First-principles data

Q: What does PBEsol+SOC give for hexagonal LaCuGe (space group P63/mmc)?
A: The N(E) within ~0.2 eV of EF is 0.343 states/eV per atom.